Compound & Symmetry & System & Functional & Remark & Result & lab value \\
\hline
orthorhombic MgN$_2$Si (010) surface & - & 6.5 Å film & HSE06@PBE & - & electron affinity 2.32 eV & - \\
Cl$_6$SnTl$_2$ (111) surface & Fm$\bar{3}$m, no. 225 & 17.8 Å film & DFT (PBE) & - & surface energy 0.03 J/m2 & - \\
S$_4$Se$_2$TeZn$_7$ & R3m, no. 160 & Ga$_\text{Zn}$ defect (site 5 of 7), 1 in 21 & r2SCAN meta-GGA & - & calculated widest gap near the Fermi level 0.462 eV; calculated gap between filled and empty levels 0.000 eV & - \\
S$_2$Se$_2$SnTi & - & Bi$_\text{Sn}$ defect in a sheet, 16.7% Bi & r2SCAN meta-GGA & - & density of states within about 0.4 eV of the Fermi level 0.203 states/eV per atom & - \\
hexagonal GaTe & P6$_3$/mmc, no. 194 & two-dimensional crystal, 1 layer & PBE+D3(BJ) & - & ionization energy 5.33 eV & GaTe (C2/m): ionisation energy 4.95 eV \\
GeSb2Se2Te2 & - & neutral Se vacancy (6-fold site) in a sheet, 28-atom cell & DFT (PBE) & doubtful & electron affinity 5.44 eV & - \\
AlP (0001) surface & R$\bar{3}$m, no. 166 & 13.2 Å film & DFT (PBEsol) & - & work function 4.47 eV & - \\
N$_2$TiZr$_3$ (010) surface & Amm2, no. 38 & 3.8 Å film & DFT (PBEsol) & - & calculated band gap 0.00 eV & - \\
GeNi$_2$Pt$_6$Si$_3$ & Pm, no. 6 & - & DFT (PBEsol) & doubtful: it includes the strain energy of another functional's geometry & energy of mixing from Ni8GeSi3 and Pt8GeSi3 in the Pm structure 24.17 meV/atom & - \\
AlGa$_3$S$_6$ & R3, no. 146 & - & DFT-LDA & doubtful: it includes the strain energy of another functional's geometry & energy of formation -0.88 eV/atom & - \\
MgO$_3$Zn$_2$ & Imm2, no. 44 & Mn$_\text{Zn}$ defect, 10% Mn & SCAN & - & net spin moment of the cell 5 μB; largest spin moment on one atom 4.414 μB & - \\
PVC2 & - & sheet & HSEsol & - & calculated band gap 0.67 eV & - \\
HfSe$_2$Te$_2$Zr & P2/m, no. 10 & two-dimensional crystal, 1 layer & DFT (PBE) & doubtful & density of states within about 0.2 eV of the Fermi level 0.184 states/eV per atom & - \\
PdTh & Pnma, no. 62 & Au$_\text{Pd}$ defect, 1 in 16 & r2SCAN meta-GGA & - & lattice constant a 7.313 Å; lattice constant b 4.576 Å; lattice constant c 5.867 Å; mean distance from the doped site to its 9 nearest neighbours 3.089 Å; change in volume per atom 0.480 % & - \\
gamma-CMo & - & - & DFT (PBE) & - & density of states within about 0.4 eV of the Fermi level 0.231 states/eV per atom; Drude plasma energy (mean over directions) 4.154 eV; Drude plasma energy (in the basal plane) 4.322 eV; Drude plasma energy (along c) 3.794 eV; resistivity times mean free path, ρλ (mean over directions) 16.61 10⁻¹⁶ Ω m²; resistivity times mean free path, ρλ (in the basal plane) 15.53 10⁻¹⁶ Ω m² & - \\
Al$_3$B$_2$GaN$_6$ & Cm, no. 8 & neutral Ga$_\text{B}$ defect (site 1 of 2), 36-atom cell & DFT (PBEsol) & - & mean outward shift of the defect site's first shell of neighbours 0.258 Å; largest shift of a host atom 0.269 Å & - \\
GaS & P6$_3$mc, no. 186 & two-dimensional crystal, 3 layers & PBE+D3(BJ) & - & cleavage energy 0.29 J/m2 & - \\
monoclinic BLaO$_3$ (010) surface & - & 10.3 Å film & MACE-MPA-0 (machine-learned potential) & - & surface energy 1.10 J/m2 & - \\
GaLiTe$_2$ & R3m, no. 160 & - & PET-OMat-S (machine-learned potential) & - & lowest optical phonon at the zone centre (negative if imaginary) 32.83 cm⁻¹ & - \\
InGaSb2 & Cm & Cd substituting for Ga (site 1 of 3), 16.7% Cd & DFT-LDA & - & lattice constant a 14.71 Å; lattice constant b 4.405 Å; lattice constant c 12.67 Å; mean distance from the doped site to its 4 nearest neighbours 2.743 Å; change in volume per atom 0.732 % & - \\
Ge$_2$S$_5$Sc$_2$ & P$\bar{3}$m1, no. 164 & - & HSE06 hybrid DFT & - & calculated smallest direct gap 1.370 eV & - \\
cubic BH$_4$K (001) surface & F$\bar{4}$3m, no. 216 & 10.0 Å film & PBEsol+D3(BJ) & - & electron affinity 0.78 eV & - \\
Ca2WN2 & C2/m & (010) surface, 5.2 Å film & RPBE & - & work function 1.67 eV & - \\
Ge$_2$PbSe$_4$Sn & Pm, no. 6 & Cl$_\text{Se}$ defect (site 4 of 4), under +2.25% of biaxial strain in the (001) plane (on the ordered crystal's own axes), 25% Cl & rVV10 & - & lattice constant a 4.624 Å; lattice constant b 4.242 Å; lattice constant c 11.36 Å; mean distance from the doped site to its 3 nearest neighbours 2.844 Å; change in volume per atom -1.273 % & - \\